Computed values

1. PbPdBr6 (C2/c): r2SCAN+rVV10 shifted to the HSE06 gap refractive index at long wavelengths 2.75, electronic permittivity 7.58, refractive index at 589 nm 3.96, birefringence at long wavelengths 0.142, birefringence at 589 nm 0.591, onset of direct absorption at 1 per μm 1.75 eV
2. V4InGeN2 (P-6m2): r²SCAN shear modulus 75.7 GPa, Young's modulus 191 GPa, Poisson ratio 0.26, density 6.84 g/cm³, hydrostatic bulk modulus 134 GPa, universal anisotropy index 0.19